DFT results

crystal; space group; case; theory; result
InGaCuO4; R3m; -; HSEsol; total magnetic moment per atom 0.14 μB/atom
tetragonal In2GaBAs4; I-4, No. 82; -; PBEsol; "lattice parameter a 5.689 Å; unit-cell parameter c 11.05 Å; crystal density 5.662 g/cm^3; mean NN distance 2.281 Å; shortest As nearest-neighbour distance 2.104 Å; maximum first-shell bond length around arsenic 2.104 Å"
monoclinic ordered Ge0.5Si0.5O2; P21, No. 4; biaxially strained by -1.2% in the (100) plane; PBE; "strain energy per atom 0.961 meV per atom; mean in-plane stress σ∥ (positive = tensile) -0.617 GPa"
monoclinic InGaAlP3; Cm, No. 8; -; PBEsol; "lowest Γ-point phonon frequency excluding acoustic modes (imaginary reported as negative) 79.42 cm^-1; ⟨ε∞⟩ 9.955; directionally averaged long-wavelength refractive index 3.155"
orthorhombic NiCu3Al4; Pmmm, No. 47; +1.2% [100] uniaxial strain; PBEsol; "lattice parameter a 2.927 Å; lattice constant b 4.153 Å; unit-cell parameter c 8.286 Å; crystal density 5.889 g/cm^3; mean NN distance 2.513 Å; shortest Al nearest-neighbour distance 2.479 Å"
BiSb3Te6; -; isolated sheet, biaxially strained in plane by +1%; HSE06; theoretical bandgap 1.03 eV
rhombohedral KNCO; R3m, No. 160; -; LDA; electron effective mass 0.65 m₀
cubic Cs4SnS4; P-43m, No. 215; -; PBE; "polycrystalline shear modulus in the Voigt-Reuss-Hill approximation 4.84 GPa; E_Hill 12.67 GPa; elastic stiffness constant C11 19.24 GPa; elastic stiffness constant C12 6.90 GPa; elastic stiffness constant C44 4.11 GPa"